Simulation summary

Q: What does PBEsol give for Cd4Co [I4/m] (ε_biax = +2.25% in the (001) plane, all other strains zero) (remark: without LO-TO splitting)?
A: The ω_max(Γ) is 201 cm⁻¹.

Task: estimate the r2SCAN result for BeZn2Se3 [Imm2] (on the lattice of BeZn2S3).
Answer: computed band gap 2.75 eV

Task: estimate the HSE06 result for Cs2MoCl5 [P4/mmm] (remark: not the ground state).
Answer: lowest optical phonon frequency at Γ (imaginary shown as negative) 40.11 cm⁻¹

Task: estimate the PBEsol result for PbSi4C5 [R3m].
Answer: heat of formation 0.24 eV/atom

Q: What does SOGGA give for TaAg2 [Cmcm]?
A: The bulk elastic modulus is 168 GPa.

Task: estimate the PET-OMat-S (machine-learned potential) result for SrCu2F6 [P-31m].
Answer: lowest optical phonon frequency at Γ (imaginary shown as negative) -219.2 cm⁻¹

Task: estimate the PBEsol0 result for ZrVI6 [P-31m] (remark: not the ground state).
Answer: maximum spin magnetic moment on a single atom 2.716 μB

Task: estimate the WC result for BaMg2Cu2 [I4/mmm].
Answer: N(E) within ~0.2 eV of E_F 0.552 states/eV per atom